HSE06+BSE gives Ba2ZrGeO6 in P4/mmm (P4/mmm order with 67% unlike pairs) a 589 nm refractive index with excitonic contributions included of 2.142.
HSE06+BSE gives cubic LuGaO3 in #221 a 589 nm refractive index with excitonic contributions included of 2.261.
G0W0+BSE predicts that GaBN2 in P3m1 (-1% biaxial strain in the (0001) plane) has a 589 nm refractive index with excitonic contributions included of 2.369.
HSE06+BSE predicts that tetragonal CsLi2I3 in #115 has a 589 nm refractive index with excitonic contributions included of 2.045.
HSE06+BSE gives t-HfO2 (sheared by +1.5% between the [001] and [110] axes) a 589 nm refractive index with excitonic contributions included of 2.251. In the lab, unstrained HfO2 (phase not stated) shows a refractive index of 1.95 (infrared).
HSE06+BSE predicts that monoclinic In2Ti2O7 in #12 ((001) biaxial strain, ε = +2%) has a 589 nm refractive index with excitonic contributions included of 2.170.
HSE06+BSE gives trigonal La3YLu2O9 in #156 (-3% biaxial strain in (10-10), no Poisson relaxation) a 589 nm refractive index with excitonic contributions included of 2.168.
HSE06+BSE predicts that fluorite-type SnO2 in #225 has a 589 nm refractive index with excitonic contributions included of 2.404. Experiment gives SnO2 (P42/mnm) a refractive index of 1.997 (at 589 nm).
HSE06+BSE predicts that tetragonal LaOBr in #129 has a 589 nm refractive index with excitonic contributions included of 2.125. Experiment gives LaOBr (tetragonal, P4/nmm) a refractive index of 2 (Tb- or Tm-doped phosphor).
G0W0+BSE predicts that orthorhombic GeSi3O8 in #65 has a 589 nm refractive index with excitonic contributions included of 1.814.
HSE06+BSE predicts that YSeF in C2/m has a 589 nm refractive index with excitonic contributions included of 2.428.
HSE06+BSE predicts that tetragonal SrAl2S4 in #97 (constrained to the BaAl2S4 lattice) has a 589 nm refractive index with excitonic contributions included of 2.242.
HSE06+BSE predicts that La3LuSc2O9 in P3m1 (-2% biaxial strain in the (0001) plane) has a 589 nm refractive index with excitonic contributions included of 2.185.
G0W0+BSE gives paraelectric LiTaO3 (sheared by +4.5% between the [0001] and [1-100] axes) a 589 nm refractive index with excitonic contributions included of 2.402. In the lab, unstrained LiTaO3 (R3c) shows a refractive index of 2.176 (single crystal, n0).
HSE06+BSE gives rhombohedral BaAl2SnO6 in #148 (constrained to the BaAl2PbO6 lattice) a 589 nm refractive index with excitonic contributions included of 1.865.
HSE06+BSE gives 6H-SiC (sheared by +1.8% between the [11-20] and [1-100] axes) a 589 nm refractive index with excitonic contributions included of 2.656. In experiments on unstrained SiC (6H, P63mc), the refractive index is 2.7.
G0W0+BSE predicts that GaSF in P3m1 (at 0.5 GPa) has a 589 nm refractive index with excitonic contributions included of 2.076.
HSE06+BSE gives trigonal Sr2CdZnO2S2 in #156 a 589 nm refractive index with excitonic contributions included of 2.403.
G0W0+BSE predicts that cubic AlN in #216 (at p = 12 GPa) has a 589 nm refractive index with excitonic contributions included of 2.167. Experimentally, AlN (P63mc) at ambient pressure has a refractive index of 2.1 (infrared).
HSE06+BSE gives rhombohedral ZnHfO3 in #148 a 589 nm refractive index with excitonic contributions included of 2.171.
HSE06+BSE gives monoclinic BaSiP2O8 in #12 ((001) biaxial strain, ε = -0.8%) a 589 nm refractive index with excitonic contributions included of 1.720.
G0W0+BSE gives orthorhombic Hf3ZrO8 in #38 ((001) biaxial strain, ε = +1%) a 589 nm refractive index with excitonic contributions included of 2.213.
G0W0+BSE gives trigonal H2Zn2O3 in #164 a 589 nm refractive index with excitonic contributions included of 1.922.
HSE06+BSE gives In2PbMgCl6 in R-3 a 589 nm refractive index with excitonic contributions included of 2.282.